Compound & Symmetry & System & measured & Method & Remark & Result \\
\hline
WRb$_2$Cl$_6$ & Fm$\bar{3}$m & - & - & DFT-PBEsol & - & DOS within ~0.2 eV of E$_F$ 1.149 states/eV per atom \\
AlN (aluminium nitride) & P$\bar{6}$m2 & - & AlN (2H, P63mc): density 3.26 g/cm³ & rev-vdW-DF2 & - & density 2.856 g/cc; mean NN distance 1.823 Å; lattice constant a 3.158 Å; c 5.521 Å; mean distance between the aluminum site and the 3 closest atoms 1.823 Å \\
alpha-lithium aluminium oxide & - & - & - & revPBE & - & theoretical smallest valence-to-conduction band gap at the same k-point 6.329 eV \\
ordered Zr$_{0.25}$Ti$_{0.75}$O$_2$ & P2/m & - & - & DFT (r2SCAN) & - & directional harmonic mean hole mass ⟨1/m$_h$*⟩⁻¹ 2.103 m_e \\
CdCu$_2$Zr & Fm$\bar{3}$m & - & - & MS2 & - & cell volume per atom 15.7 Å3/atom \\
InPt$_5$P & P4/mmm & +1% biaxial strain in the (110) plane & - & SCAN & - & theoretical VBM–CBM gap 0.00 eV \\
HgYCsSe$_3$ & Cmcm & -1% biaxial strain in the (001) plane & - & DFT (r2SCAN) & - & average electron effective mass 0.27 m_e \\
SnGeSTe & R3m & - & - & rev-vdW-DF2 & - & bulk modulus K 38 GPa \\
SnGaCu$_6$ & Pmm2 & -1.6% biaxial strain in the (001) plane & - & PET-OMAD-S (machine-learned potential) & - & energy difference ΔE with respect to the unstrained lattice 3.296 meV per atom; average of the two in-plane principal stresses (tension taken as positive) -2.624 GPa \\
NiCo$_5$Fe$_4$ & P4/mmm & -1.5% uniaxial strain along [100] & - & DFT-PBEsol & - & cell volume per atom 10.8 Å3/atom \\
GaIn$_4$ScN$_6$ & C2/m & -1.6% biaxial strain in the (001) plane & - & DFT-PBEsol & - & average electron effective mass 0.12 m_e \\
BN & - & sheet & - & HSE06@PBE & - & theoretical smallest valence-to-conduction band gap at the same k-point 6.132 eV \\
TiNbTa$_2$Si$_4$ & Pmm2 & - & - & DFT (r2SCAN) & - & cell volume per atom 15.6 Å3/atom \\
NbWTe4 & P-6m2 & - & - & DFT-PBE & doubtful: it includes the strain energy of another functional's geometry & formation enthalpy -0.21 eV per atom \\
AlAgTa$_6$ & Pm$\bar{3}$ & - & - & DFT (LDA) & - & theoretical VBM–CBM gap 0.00 eV \\
rhombohedral tetraaluminium tricarbide & - & +1.5% biaxial strain in the (0001) plane & unstrained Al4C3 (D7_1, R-3m): a = 3.32, c = 24.95 Å; unstrained Al4C3 (hexagonal, R-3m): density 2.99 g/cm³ & DFT-PBE & - & lattice constant a 3.404 Å; c 25.01 Å; density 2.857 g/cc; mean NN distance 1.985 Å; minimum first-shell distance around C 1.927 Å; d$_{max}$ from C to its first coordination shell 2.204 Å \\